Within hybrid DFT (HSE06), the ($\mathrm{Sc_{Zr}}$–$\mathrm{Nb_{Zr}}$) defect complex in monoclinic zirconium oxide (charge +1, spin 1/2, about C1 symmetry, nucleus: Sc with 7 O at 2.12 to 2.31 Å, part of the defect, 2.2 Å from the atom with the most spin) (remark: transition-metal guests' couplings missed their lab check; a lower, rearranged state exists) is found to have an isotropic ⁴⁵Sc hyperfine coupling a of -12.2 MHz and an axial ⁴⁵Sc hyperfine coupling b (A∥ = a + 2b) of 0.60 MHz.
Within hybrid DFT (HSE06), the $\mathrm{Zn_{i}}$ defect in cubic scandium(III) oxide (in the lowest form on its migration path) (remark: not checked against measurements) is found to have a lowest principal value of the elastic dipole (positive if it expands the crystal) (charge +2, Fermi level at the valence band top) of 7.2 eV, a middle principal value of the elastic dipole (positive if it expands the crystal) (charge +2, Fermi level at the valence band top) of 7.2 eV and a highest principal value of the elastic dipole (positive if it expands the crystal) (charge +2, Fermi level at the valence band top) of 9.6 eV.
Ge on Si's site near the interface of HfO2/SiO2 on Si(001) (0.7 Å into the amorphous SiO2 from interface 2, the first interface of SiO2 with HfO2, at a site bonded to 4 O) was studied in hybrid DFT (HSE06) (remark: one site in one model; shallow levels aren't counted; includes a wider rearrangement of the stack), where its stable charge with the Fermi level at the VBM of Si equals 0.00 e and its stable charge with the Fermi level at the CBM of Si equals -2 e.
Within DD-PBE0 on r2SCAN geometries, Ru interstitial in a-ZrSiO$_4$ (Fermi level at mid-gap) (remark: not checked against measurements; a learned potential made the glass) is found to have a most stable charge state of 2 e.
The $\mathrm{Cd_{Si}}$ defect in β-trisilicon tetranitride was studied in hybrid DFT (HSE06), where its distance from the Cd atom to its nearest neighbour, N (charge +1) equals 2.03 Å, its displacement of the Cd atom from the lattice site (charge +1) equals 0.09 Å, its distance from the Cd atom to its nearest neighbour, N (charge 0) equals 2.03 Å and its displacement of the Cd atom from the lattice site (charge 0) equals 0.12 Å.
Within r2SCAN+rVV10, the reaction N2H4(g) → NH2* + NH2* (dissociative adsorption; NH2 goes to the Al adatom and NH2 to the Al rest atom) at an adatom and the nearest rest atom (bare Al and bare Al) on clean AlN(0001)-2×2 with Al adatoms (1.00 nm² cell) (remark: not checked against measurements) is found to have a reaction energy (from the separated reactants to the product) of -5.04 eV.
the gas-phase oxidative addition Rh(hfac)(CO) + CH$_3$OH -> RhH(CH$_3$O)(hfac)(CO) (hfac = hexafluoroacetylacetonate) (hfac: hexafluoroacetylacetonate) was studied in PBE0-D3(BJ)//ωB97X-D3(BJ) (remark: the same calculation in ωB97M-V missed its lab check on transition metals' reaction enthalpies), where its reaction enthalpy at 298 K equals -28.1 kJ/mol.
diffusion of the interstitial B along the Σ5 (310)[001] symmetric tilt grain boundary in θ-CuAl2 was studied in RPBE (remark: not checked against measurements; some host atoms leave their sites in the lowest form), where its migration barrier (along [001]) equals 0.54 eV.
The $\mathrm{Re_{Ga}}$ defect in 3C-gallium monophosphide (in its lowest form at each charge) was studied in hybrid DFT (HSE06) (remark: not checked against measurements), where its relaxation volume (charge -1, Fermi level at the valence band top) equals -2.1 Å³, its relaxation volume (charge -1, Fermi level at the conduction band bottom) equals 1.1 Å³, its slope of the formation energy with tensile biaxial strain in the (001) plane (charge -1, Fermi level at the valence band top) equals 13 meV/%, its slope of the formation energy with tensile strain under uniaxial stress along [110] (charge -1, Fermi level at the valence band top, minimum over orientations) equals -6 meV/% and its slope of the formation energy with tensile strain under uniaxial stress along [110] (charge -1, Fermi level at the valence band top, maximum over orientations) equals 19 meV/%.
Within hybrid DFT (HSE06), Ge on Si's site next to interstitial Si in diamond cubic Si (space group Fd-3m) (net spin 1 μB at charge +1 and 0 μB at charge 0, in a metastable form at charge +1) (remark: it has rearranged away from the named sites; one charge is never the lowest (negative U); such barriers missed their lab check, and real ones can be far lower) is found to have a Marcus capture barrier (electron capture at charge +1) of 0.26 eV and a Marcus capture barrier (hole capture at charge 0) of 0.00 eV.
The band of the antisymmetric N-C stretch of CH3 bonded to N (mixed with the rock of CH3 bonded to N; the higher in wavenumber of 2 such; one mode per cell) at the reacting site before the step O-Hf(C5H5)(NMe2)2* → O-HfH(C5H5)(NMe2)* + MeN=CH2 (earlier: HfCp(NMe2)3 binds at O-H and loses NMe2 as HNMe2) on hydroxylated (101) face of α-cristobalite SiO$_2$ with 4.9 OH nm⁻² present as single silanols (1.6 nm² cell) was studied in r2SCAN+rVV10, where its share of the named motion in the band equals 74 %.
Within DFT (r2SCAN), a Zn atom (bonded to 5 O at 1.88 to 2.50 Å) in amorphous In-Ga-Zn oxide (In:Ga:Zn = 2:3:1) (defect-free, quenched sample 4) (remark: such values missed their lab check; a learned potential made the glass) is found to have a quadrupole coupling C_Q of ⁶⁷Zn of -23.2 MHz and a field-gradient asymmetry η of 0.37.
The ligand transfer O* + NbCl5 → O-NbCl4* + Cl*, which hands Cl to a top Al atom (originally bonded to 3 O) on clean amorphous Al$_2$O$_3$ surface (1.11 nm² cell) was studied in rev-vdW-DF2//r2SCAN+rVV10 (remark: not checked against measurements; a higher saddle may lie on the way; a ligand has nearly transferred in the adsorbed state; one patch of a glass that a learned potential made), where its activation barrier (from the adsorbed state) equals 0.77 eV.
Within hybrid DFT (HSE06), polar orthorhombic (Pca21) Hf0.5Zr0.5O2 with Se on 6.25% of the anion sites (stress-free, one quasi-random Hf16Zr16O60Se4 cell) (remark: not checked against measurements) is found to have a lattice constant a of 5.310 Å, a lattice constant b of 5.177 Å and a lattice constant c of 5.118 Å.
An O dangling bond (backed by two Al) (charge -1; 1.5 Å into the amorphous Al2O3 from the interface; nearest its centre are O at 0.0 Å, Al at 1.7 Å and Al at 1.7 Å) in a stack of amorphous Al$_2$O$_3$ on single-layer WSe$_2$ was studied in PBEsol on HSE06+D3(BJ) geometries (remark: atoms' shifts narrowly missed their lab check; one small model of the interface), where its initial-state Se 3d binding-energy shift caused by the defect (one atom 3.4 Å from the defect's centre) equals -0.45 eV, its initial-state Se 3d binding-energy shift caused by the defect (one atom 3.5 Å from the defect's centre) equals -0.36 eV and its initial-state Al 2p binding-energy shift caused by the defect (one atom 3.6 Å from the defect's centre) equals -0.32 eV.
Within TASK on r2SCAN geometries, In2O3 (Ia-3) with Lu on 1.56% of the In sites (4.8×10²⁰ cm⁻³) (periodic array of neutral dopants, site beside 6 O, at the undoped r2SCAN lattice, site symmetry 2, no spin-orbit coupling) (remark: not checked against measurements; another form is close in energy, and other methods may prefer it) is found to have a band velocity relative to the undoped band's (corrected for the array's band folding, conduction band, at the level that one electron per dopant would reach) of 0.99, a spectral weight kept by the unfolded band (conduction band, at the level that one electron per dopant would reach) of 99 %, a share of the band on Lu (conduction band, at the level that one electron per dopant would reach) of 0.3 % and a share of the band on the replaced atom before doping (conduction band, at the level that one electron per dopant would reach) of 0.9 %.
The reaction Ti-O + HCl → Ti-Cl + H-O of one molecule with one Ti-O bond in amorphous TiO2 (lowest found in a search over such bonds) was studied in PBE0-D3(BJ) on r2SCAN+rVV10 geometries (remark: barely checked against measurements; a learned potential made the glass; probably about 0.2 eV too low, to judge by coupled cluster on molecules; the search is unsure in glasses with a metal; the molecule may have easier ways to react; the attacked bond doesn't fully break), where its transition-state energy (relative to the free gas and the empty glass) equals 0.30 eV.
Within r2SCAN+rVV10//rev-vdW-DF2, the reaction Ni(dmap)2* → Ni(dmap)* + dmap* on Ni/Si-terminated NiSi(111) precovered with 2.6 H per nm² (1.54 nm² cell, dmap: 1-dimethylamino-2-propoxide) (remark: the same calculation in rev-vdW-DF2 missed its lab check on clean surfaces' barriers; the clean surface was searched harder than the layer) is found to have an energy of the transition state less that on the clean surface, both relative to the gas of 0.89 eV.
Ti(NMe2)4 adsorbed on bare Pt(111) (coverage 0.94 per nm², intact) was studied in r2SCAN+rVV10 (remark: the program warned about an electronic state), where its shortest bond from adsorbate Ti to surface Pt equals 2.73 Å, its shortest bond from adsorbate N to surface Pt equals 2.12 Å, its largest change in Ti-N bond length on adsorption equals 0.140 Å, its largest change in C-N bond length on adsorption equals 0.028 Å and its largest change in C-H bond length on adsorption equals -0.013 Å.
Within ωB97M-V/SMD//B3LYP-D4, the first transition state of W-O bond breaking in the aqueous etching of WO$_3$ by H$_3$PO$_4$ (modeled with the WO$_2$(OH)-OWO$_2$OH cluster) (4 further explicit waters, etchant at 1 mol/L, a path on which the metal first binds the new group; at this point: W-O forms) (remark: the vibrations don't confirm a saddle) is found to have a W-O Wiberg bond order (bond to the leaving group) of 0.84, an intrinsic atomic orbital charge on the central W of 2.06 e, an intrinsic atomic orbital charge on the leaving O of -0.82 e and a W-O Wiberg bond order (forming bond) of 0.07.
Within one-shot HSE06 on r2SCAN+rVV10 orbitals and geometries, an unsupported (100) thin film of fluorite-structured CeO$_2$ (Fm-3m) with 6 cation layers (with 1 × (O replaced by NH) on each face per 29 Å² cell) (remark: not checked against measurements; sensitive to the arrangement of H; one-shot gaps come out too wide in this compound; the k-mesh can miss a band edge) is found to have an electron affinity (from the bulk band edge, mean of both faces) of 2.97 eV.
an extra Au atom in fluorosilicate glass (SiOF) with 7% F (mean over cells' lowest sites) was studied in HSE06 on r2SCAN geometries (remark: not checked against measurements; the glass is a bond-switching model; charge or spin leaves the guest in some cells; an electronic state is unsure; this method may prefer other sites; inside a band), where its transition level above valence band (+3/+2) equals -1.28 eV.
an extra K atom in amorphous Ni60Nb40 (relaxed from the largest voids, mean over sites) was studied in DFT (r2SCAN) (remark: a learned potential made the glass), where its Bader charge of K (at rest) equals 0.52 e, its Bader volume of K (at rest) equals 13.7 Å³, its magnetic moment of K (at rest) equals 0 μB and its distance from K to its nearest atom (at rest) equals 2.56 Å.
an isolated Lu⁰–Hg⁰ atom pair (lowest electronic state found, relative to the separate atoms) was studied in scalar-relativistic ωB97M-V (remark: not checked against measurements), where its interaction energy (2.8 Å apart) equals -0.173 eV.
Within rev-vdW-DF2, an ordered monolayer of the phosphonic acid C6H7O3P (R-PO(OH)2 → RPO3H* + ½ H2, R = phenyl) on bare WC(0001), ending in W (3.42 molecules per nm², 1 per cell) (remark: this kind of calculation missed its lab check) is found to have a monolayer thickness (from the uncoated surface's top atom to the molecules', not counting H) of 7.3 Å.
Within LC-ωPBE, a near-interface Si dangling bond with three C back-bonds at SiO$_2$ on both polar faces of 4H-SiC, in model 3 (0.6 Å into the 4H-SiC from interface 1, the Si face, (0001), of 4H-SiC against SiO2, total charge 0, reaction: Si• + H2O → Si-OH + H) (remark: one path at one site in one model; the released atom ends up bonded, not free; not checked against measurements) is found to have a reaction energy (final less initial state) of -2.68 eV.
Within PBEsol ΔSCF on r2SCAN+rVV10 geometries, a C atom (bonded to H and 2 C, and to 3 Co of the surface) of intact adsorbed Pt(MeCp)Me3 on pristine Co(0001) (coverage 1.19 per nm²) (remark: not checked against measurements; at best metastable, as a reacted form is lower) is found to have a core-level C 1s binding-energy shift (relative to C bonded to H, 2 C and Pt in gaseous Pt(MeCp)Me3, 1.41, 1.43 and 2.33 Å from its heavy neighbours, after adding the adsorbate-free surface's work function) of 0.15 eV.
The ($\mathrm{Mg_{B}}$–$\mathrm{C_{B}}$) defect complex in hexagonal boron nitride (at the measured lattice, charge +1, spin 1/2, about C1 symmetry, nucleus: B with 3 N at 1.42 to 1.44 Å, 1.42 Å from the atom with the most spin) was studied in r2SCAN on HSE06 geometries, where its quadrupole coupling eQVzz/h of ¹¹B equals 3.78 MHz and its net spin on the atom (in its Voronoi cell) equals -0.003 electrons.
the gas-phase dissociation Mo(CO)5(py)⁺ → Mo(CO)5⁺ + pyridine (py: pyridine) was studied in ωB97M-V//ωB97X-D3(BJ) (remark: not checked against measurements; far from the other functionals), where its dissociation energy at 0 K equals 2.35 eV.
Within r2SCAN+rVV10, the polar Pca2₁ phase of Hf$_{0.5}$Zr$_{0.5}$O$_2$ with 6.25 cat.% Sn ((111) film at +2% biaxial strain, one quasi-random Hf15Zr15Sn2O64 cell) is found to have a volume per cation site of 34.33 Å³, a mean polar displacement of the anions from their fluorite sites of 0.248 Å and a mean in-plane stress (positive if tensile) of 5.8 GPa.
a free-standing (011) film of 8 cation layers cut from polar orthorhombic (Pca21) Hf0.5Zr0.5O2 (polar axis c, Hf and Zr in alternate planes, with 1 × (O added as a peroxide) on each face per 37 Å² cell, faces named by its polarization as cut) was studied in PBEsol on r2SCAN+rVV10 geometries (remark: not checked against measurements), where its energy of the crystal that it was cut from relative to the bulk monoclinic (P21/c) phase equals 55.2 meV per cation.
A surface Hf atom (bonded to 3 O and 2 F, and to F of the adsorbate; 1.2 Å below the adsorbate-free surface's top heavy atom) beside reacted NF3 (split into NO (with O from the slab, with no bond to the surface) and 3 × F (on Hf)) on fluorinated monoclinic HfO2(001), with 7.6 bridging F per nm² (coverage 0.95 per nm²) was studied in r2SCAN+rVV10 (remark: one of several forms of this termination; the surface is metastable, as it has a lower form; other products may be lower), where its shortest bond length Hf-O equals 2.00 Å, its longest bond length Hf-O equals 2.17 Å, its shortest bond length Hf-F equals 2.02 Å, its longest bond length Hf-F equals 2.06 Å and its bond length Hf-F (to the adsorbate) equals 2.05 Å.